At the HSE06 level, an In atom (bonded to 4 O at 1.99 to 2.42 Å and 1 N at 2.17 Å; bonded to the added N; 0.5 Å into the amorphous SiO2 from the interface) at an O vacancy with added N (charge -1; at the interface) in a stack of amorphous InGaZnO4 capped with amorphous SiO2 (remark: one small model of the interface; includes a wider rearrangement of the stack) shows a q_IAO(In) in the ground state of 1.26 e.
According to HSE06, an In atom (bonded to 5 O at 2.08 to 2.26 Å; 5.6 Å from the defect's centre; 1.1 Å into the amorphous InGaZnO4 from the interface) at an O vacancy with added H (charge +3; 0.4 Å into the amorphous InGaZnO4 from the interface) in a stack of amorphous InGaZnO4 capped with amorphous Al2O3 (remark: one small model of the interface; includes a wider rearrangement of the stack; an unsure alignment; atoms move off their sites; the passivant doesn't stay bonded at the defect) has a q_IAO(In) in the ground state of 1.24 e.